Simulation summary

Task: estimate the TASK result for interstitial H near the interface of nitrided SiO2 on 4H-SiC(11-20) (6.8 Å into the 4H-SiC from interface 2, bonded to 1 C at charge +1, bonded to 4 Si at charge -1) (remark: one site in one model; shallow levels aren't counted).
Answer: stable charge with the Fermi level at the VBM of 4H-SiC 1 e and stable charge with the Fermi level at the CBM of 4H-SiC -1 e

Task: estimate the DFT-r2SCAN result for a near-interface C dangling bond backed by three Si, Al2O3 on 4H-SiC(0001) (1.1 Å into the 4H-SiC from interface 2, the C face, (000-1), of 4H-SiC against Al2O3) (remark: one site in one model; shallow levels aren't counted).
Answer: stable charge with the Fermi level at the VBM of 4H-SiC 0.00 e and stable charge with the Fermi level at the CBM of 4H-SiC -1 e